Simulation summary

According to r2SCAN+U, a (110)-oriented surface of RbMnP2O7 [P21/c] (top layer O, then a half layer of Rb2O2 and Rb, from the bulk band edges) has a conduction band minimum below the vacuum level of 4.6 eV. At the r2SCAN+rVV10 level, a random alloy of Cu2Cd0.2Zn0.8GeTe4 [I-42m] shows an enthalpy of mixing of 0.6 meV/atom, a mixing enthalpy interaction parameter of 0.030 eV per shared site, a density ρ of 6.02 g/cc and a deviation from Vegard's law, (V − V_Vegard)/V_Vegard of 0.0 %. According to r2SCAN with HSE06 band edges, Na on K's site in β-K2CO3 [C2/c] (site 4a at 0 0 0) has a (+1/0) level relative to the valence band maximum of 1.14 eV and a donor ionization energy (+1/0) of 4.66 eV. According to r2SCAN+rVV10, ZnIn2TeS3 [P2/m] has a volume of 25 A^3/atom. At the hybrid DFT (HSE06) level, the (010) surface of K2SnSe3 [P-1] (ending in K over Se, from the bulk band edges) shows a valence band maximum below the vacuum level of 4.8 eV. According to DFT (r2SCAN), a (011)-oriented surface of Ba2TmCu3O7 [Pmmm] (top layer a half layer of O, then O and Cu) has an out-of-plane displacement of outer oxygen atoms (positive away from the slab centre) of -0.12 angstrom. At the DFT (r2SCAN) level, a (11-20)-oriented surface of Zn3InGaO6 [R3m] (top layer Zn3InGaO6, then Zn3InGaO6) shows an E_surf of 1.2 J/m2. According to DFT (r2SCAN), the N_i-N_C associate in 4H-SiC (remark: N_i can rearrange into a lower defect) has a pairing energy (positive = bound) for N_C^+1 + N_i^+1 -> (N_C-N_i)^+2 of -0.26 eV, a pairing energy (positive = bound) for N_C^+1 + N_i^0 -> (N_C-N_i)^+1 of 0.24 eV and a pairing energy (positive = bound) for N_C^+1 + N_i^-1 -> (N_C-N_i)^0 of 1.51 eV. According to r2SCAN with HSE06 band edges, the O_i defect in BaTiO3 [C2221] (remark: further charges may be stable) has a (0/-2) level relative to the valence band maximum of 2.27 eV and a (0/-2) level's depth below the conduction band minimum of 1.33 eV. At the DFT (r2SCAN) level, a (0001)-oriented surface of YIr6Ge3Si [P-6m2] (top layer Ir3Ge3, then YIr3Si) shows a work function of 5.0 eV. At the r2SCAN+rVV10 with HSE06 band edges level, CdZn2Te3 [Cc] shows a p-type pinning level above the valence band edge of -0.48 eV and an EC − EF at the n-type dopability limit of 0.23 eV. At the DFT (r2SCAN) level, the Mg_Si-Ga_Si associate in low quartz (SiO2) (remark: Ga_Si–Mg_Si(-3) may not be converged) shows a pairing energy (positive = bound) for Ga_Si^-1 + Mg_Si^-2 -> (Ga_Si-Mg_Si)^-3 of -2.11 eV. At the r2SCAN with HSE06 band edges level, the Sm_Sr defect in SrMgF4 [Cmc21] (remark: further charges may be stable) shows a number of unpaired electrons outside 4f shells in charge state +1 of 0.00 and a number of unpaired electrons outside 4f shells in charge state 0 of 1. According to r2SCAN with HSE06 band edges, the Li_Ca defect in Ca6SnO8 [Fm-3m] has a free-to-bound emission linewidth at 300 K (electron capture in charge state 0) of 0.59 eV. According to DFT (r2SCAN), a (101)-oriented surface of Sc4CON2 [I4/mmm] (top layer ScN, then ScC) has a work function of 3.6 eV. At the hybrid DFT (HSE06) level, the Fe_Ga-C_O associate in β-Ga2O3 (remark: another spin is within 0.1 eV) shows a total magnetization for charge state q = -2 of 5 μ_B. At the hybrid DFT (HSE06) level, a random alloy of LaTixGa1−xO3 (x = 0.75) [Pnma] shows a theoretical band gap Eg of 2.1 eV. According to DFT (r2SCAN), a (201)-oriented surface of Sc3Se2S2 [C2/m] (top layer Se, then Sc) has an out-of-plane displacement of outer selenium atoms (positive away from the slab centre) of 0.02 angstrom. At the r2SCAN with HSE06 band edges level, the Ba_i defect in Ba2Sn [Pnma] (growth conditions giving the lowest defect formation energy) shows a defect formation enthalpy with the Fermi energy at midgap of 1.25 eV. According to r2SCAN with HSE06 band edges, the Se_i defect in LiTbSe2 [R-3m] (growth conditions giving the lowest defect formation energy) (remark: further charges may be stable) has a charge-state +2 formation energy (EF at the VB maximum) of 0.84 eV, a charge-state +1 formation energy (EF at the VB maximum) of 1.30 eV, a charge-state 0 formation energy (EF at the VB maximum) of 1.65 eV and a charge-state -2 formation energy (EF at the VB maximum) of 6.00 eV. At the DFT (r2SCAN) level, a (130)-oriented surface of LuNiSn4 [Cmmm] (top layer a half layer of Sn, then Sn and Sn) shows an out-of-plane displacement of outer tin atoms (positive away from the slab centre) of 0.30 angstrom. According to hybrid DFT (HSE06), a (111)-oriented surface of CuNbF6 [Fm-3m] (top layer a half layer of Cu, then 3 F, from the bulk band edges) has a conduction band minimum below the vacuum level of 4.0 eV. According to DFT (r2SCAN), Bi2FeO6 [P42/mnm] has a N(EF) with SOC of 0.23 per eV per atom. At the DFT (r2SCAN) level, a (001)-oriented surface of RuRh4Al5 [P4/mmm] (top layer a half layer of Al, then Rh, Al and Rh) shows a half the trace of the surface stress tensor (tensile positive) of 2.4 N/m.